{"compound": "orthorhombic DyY2PdIn5", "space_group": "Amm2", "method": "HSE06 hybrid DFT", "remark": "doubtful: it includes the strain energy of another functional's geometry", "Y3PdIn5–Dy3PdIn5 mixing energy (P-62m endmembers as reference) [meV per atom]": -1.600}